Calculated properties

## amorphous In-Ga-Zn oxide (In:Ga:Zn = 2:1:3), O atom (bonded to 4 Zn; 3.80 Å from the defect) at interstitial H (charge +1; as a hydroxyl; nearest metals Ga at 2.4 Å, In at 2.5 Å, Zn at 2.6 Å, Zn at 2.7 Å and In at 3.2 Å)
LAK on r²SCAN geometries results
remark: such values missed their lab check; a learned potential made the glass; includes a lasting rearrangement of the glass
¹⁷O QCC (C_Q): -1.44 MHz

## amorphous Ga-Zn-O with Ga:Zn = 1:2, O atom (bonded to 1 Ga and 3 Zn; 2.43 Å from the defect) at an O vacancy holding one H (charge -1; as H on metal; the missing O was bonded to 1 Ga and 3 Zn; nearest metals Zn at 1.8 Å, Zn at 1.9 Å, Ga at 2.3 Å, Zn at 2.4 Å and Zn at 3.3 Å)
r2SCAN results
remark: such values missed their lab check; a learned potential made the glass; metals trap two of the electrons, and in HSE06 such forms are almost never as stable as charge +1; includes a lasting rearrangement of the glass
¹⁷O QCC (C_Q): -2.93 MHz
quadrupolar asymmetry: 0.06

## amorphous indium gallium zinc oxide with an atomic ratio of In:Ga:Zn = 1:3:6, O atom (bonded to 1 Ga and 2 Zn; to 1 Ga and 3 Zn without the defect; 1.94 Å from the defect) at interstitial H (charge +1; as a hydroxyl; nearest metals Ga at 2.4 Å, Zn at 2.6 Å, Zn at 2.6 Å, Ga at 2.8 Å and Zn at 3.1 Å)
HSE06 on r²SCAN geometries results
remark: such values missed their lab check; a learned potential made the glass
¹⁷O QCC (C_Q): 4.87 MHz

## amorphous indium gallium zinc oxide with an atomic ratio of In:Ga:Zn = 2:3:1, O atom (bonded to 1 In, 1 Ga and 1 Zn; 2.38 Å from the defect) at an O vacancy with one H 2.5 Å away (charge -1; as H on metal; the missing O was bonded to 2 In, 1 Ga and 1 Zn; the metals nearest to the vacant site are In at 1.6 Å, Ga at 1.7 Å, Zn at 2.3 Å, In at 2.6 Å and In at 3.5 Å)
r2SCAN results
remark: such values missed their lab check; a learned potential made the glass; metals trap two of the electrons, and in HSE06 such forms are almost never as stable as charge +1
¹⁷O QCC (C_Q): 5.01 MHz
quadrupolar asymmetry: 0.71

## amorphous indium gallium zinc oxide with an atomic ratio of In:Ga:Zn = 4:1:1, O atom (bonded to 2 In, 1 Ga and 1 Zn; 3.95 Å from the defect) at interstitial H (charge +1; as a hydroxyl; nearest metals In at 2.6 Å, In at 2.7 Å, In at 2.7 Å, In at 3.0 Å and In at 3.1 Å)
LAK on r²SCAN geometries results
remark: such values missed their lab check; a learned potential made the glass
¹⁷O QCC (C_Q): 3.67 MHz

## amorphous In-Ga oxide (In:Ga = 1:5), O atom (bonded to 3 In and 1 Ga; 3.07 Å from the defect) at an O vacancy holding two H (charge 0; as two H on metals; the missing O was bonded to 3 Ga; nearest metals Ga at 2.0 Å, Ga at 2.1 Å, Ga at 2.5 Å, Ga at 3.4 Å and In at 3.5 Å)
r2SCAN results
remark: such values missed their lab check; a learned potential made the glass
¹⁷O QCC (C_Q): -2.70 MHz
quadrupolar asymmetry: 0.62

## amorphous In-Ga-Zn oxide (In:Ga:Zn = 10:1:1), O atom (bonded to 4 In; 3.49 Å from the defect) at interstitial H (charge +1; as a hydroxyl; nearest metals Zn at 2.5 Å, In at 2.8 Å, In at 2.9 Å, In at 3.0 Å and In at 3.0 Å)
HSE06 on r²SCAN geometries results
remark: such values missed their lab check; a learned potential made the glass; the structure isn't a minimum in HSE06; includes a lasting rearrangement of the glass
¹⁷O QCC (C_Q): -3.20 MHz

## amorphous InGaZnO4 of low density (5.24 g/cm³), O atom (bonded to 2 Ga and 2 Zn; 3.84 Å from the defect) at an O vacancy with one H 2.6 Å away (charge -1; as H on metal; the missing O was bonded to 2 In and 2 Zn; the metals nearest to the vacant site are In at 1.6 Å, In at 2.0 Å, Zn at 2.2 Å, Zn at 2.3 Å and Ga at 3.4 Å)
LAK on r²SCAN geometries results
remark: such values missed their lab check; a learned potential made the glass; metals trap two of the electrons, and in HSE06 such forms are almost never as stable as charge +1
¹⁷O QCC (C_Q): 3.53 MHz

## amorphous Ga2O3, O atom (bonded to 3 Ga; 3.80 Å from the defect) at an O vacancy holding one H (charge -1; as H on metal; the missing O was bonded to 3 Ga; nearest metals Ga at 1.5 Å, Ga at 1.7 Å, Ga at 2.0 Å, Ga at 3.1 Å and Ga at 3.3 Å)
r2SCAN results
remark: such values missed their lab check; a learned potential made the glass; metals trap two of the electrons
¹⁷O QCC (C_Q): 5.44 MHz
quadrupolar asymmetry: 0.35

## amorphous Ga-Zn-O with Ga:Zn = 1:5, O atom (bonded to 1 Ga and 3 Zn at 1.88 to 2.02 Å), defect-free, quenched sample 7
LAK on r²SCAN geometries results
remark: such values missed their lab check; a learned potential made the glass
¹⁷O QCC (C_Q): -3.20 MHz

## amorphous Ga-Zn-O with Ga:Zn = 5:1, O atom (neighbours Ga at 1.82 Å (which has 4 O), Ga at 1.95 Å (5 O), Ga at 1.96 Å (4 O); 3.38 Å from the defect) at an O vacancy holding one H (charge -1; as H on metal; the missing O was bonded to 2 Ga and 1 Zn; nearest metals Ga at 1.6 Å, Ga at 1.6 Å, Zn at 2.3 Å, Ga at 2.9 Å and Ga at 3.1 Å)
HSE06 on r²SCAN geometries results
remark: such values missed their lab check; a learned potential made the glass; metals trap two of the electrons
¹⁷O QCC (C_Q): 5.80 MHz
quadrupolar asymmetry: 0.32

## amorphous indium gallium zinc oxide with an atomic ratio of In:Ga:Zn = 1:1:2, O atom (bonded to 1 In and 2 Zn; 3.04 Å from the defect) at interstitial H (charge +1; as a hydroxyl; nearest metals Ga at 2.5 Å, In at 2.6 Å, In at 2.7 Å, Ga at 2.9 Å and Zn at 3.0 Å)
HSE06 on r²SCAN geometries results
remark: such values missed their lab check; a learned potential made the glass
¹⁷O QCC (C_Q): 5.30 MHz

## amorphous Ga-Zn oxide (Ga:Zn = 1:1), O atom (bonded to 1 Ga and 2 Zn; to 1 Ga and 3 Zn without the defect; 1.96 Å from the defect) at interstitial H (charge +1; as a hydroxyl; nearest metals Ga at 2.4 Å, Ga at 2.5 Å, Ga at 2.6 Å, Zn at 2.9 Å and Zn at 3.1 Å)
LAK on r²SCAN geometries results
remark: such values missed their lab check; a learned potential made the glass; includes a lasting rearrangement of the glass
¹⁷O QCC (C_Q): -4.22 MHz

## amorphous In-Zn-O with In:Zn = 1:5, O atom (bonded to 1 In and 3 Zn at 1.94 to 2.11 Å), defect-free, quenched sample 3
r²SCAN with semicore states results
remark: such values missed their lab check; a learned potential made the glass; the sign means little, as η is near 1
¹⁷O QCC (C_Q): -2.18 MHz

## amorphous In2O3, O atom (bonded to 3 In; 3.96 Å from the defect) at an O vacancy holding two H (charge 0; as two H on metals; the missing O was bonded to 4 In; nearest metals In at 2.1 Å, In at 2.2 Å, In at 2.4 Å, In at 2.9 Å and In at 3.9 Å)
LAK on r²SCAN geometries results
remark: such values missed their lab check; a learned potential made the glass
¹⁷O QCC (C_Q): 4.46 MHz

## amorphous In-Ga-O with In:Ga = 1:2, O atom (bonded to 3 Ga; 2.99 Å from the defect) at an O vacancy holding one H (charge +1; as H on metal; the missing O was bonded to 3 Ga; nearest metals Ga at 1.9 Å, Ga at 2.3 Å, Ga at 2.7 Å, Ga at 2.9 Å and Ga at 2.9 Å)
LAK on r²SCAN geometries results
remark: such values missed their lab check; a learned potential made the glass
¹⁷O QCC (C_Q): 6.21 MHz